DFT results

- orthorhombic CsPtNpS3 (No. 63): r²SCAN+rVV10 occupied Np 5f band centre relative to EF -0.93 eV, 3p orbital population per S atom (occupied states) 4.5, occupied S 3p band centre relative to EF -3.31 eV
- Bi2CuMnSe5 (Cmc21): r²SCAN+rVV10 occupied Mn 3d band centre relative to EF -3.26 eV, 4p orbital population per Se atom (occupied states) 4.6, occupied Se 4p band centre relative to EF -2.95 eV
- In2BiSb (P-4m2): r²SCAN+rVV10 occupied Bi 6p band centre relative to EF -2.42 eV, 5s orbital population per Sb atom (occupied states) 1.5, occupied Sb 5s band centre relative to EF -9.48 eV, 5p orbital population per Sb atom (occupied states) 3.5, occupied Sb 5p band centre relative to EF -2.71 eV
- TlAg2TcBr8 (P-1): r²SCAN+rVV10 occupied Tc 4d band centre relative to EF -3.57 eV, 4p orbital population per Br atom (occupied states) 5.3, occupied Br 4p band centre relative to EF -2.98 eV
- TlAg5Te4 (Immm): r²SCAN+rVV10 occupied Te 5s band centre relative to EF -11.43 eV, 5p orbital population per Te atom (occupied states) 4.6, occupied Te 5p band centre relative to EF -2.79 eV
- orthorhombic Ba2BiSbTe5 (No. 36): r²SCAN+rVV10 occupied Sb 5s band centre relative to EF -9.55 eV, 5p orbital population per Sb atom (occupied states) 2.8, 5s orbital population per Te atom (occupied states) 1.9, occupied Te 5s band centre relative to EF -11.37 eV, 5p orbital population per Te atom (occupied states) 4.8, occupied Te 5p band centre relative to EF -2.85 eV
- orthorhombic La2AuSb (No. 63): r²SCAN+rVV10 occupied Sb 5s band centre relative to EF -8.90 eV, 5p orbital population per Sb atom (occupied states) 3.6, occupied Sb 5p band centre relative to EF -2.11 eV
- Ba3MnPuS6 (R-3c): r²SCAN+rVV10 occupied Pu 5f band centre relative to EF -1.88 eV, 3p orbital population per S atom (occupied states) 5.1, occupied S 3p band centre relative to EF -2.68 eV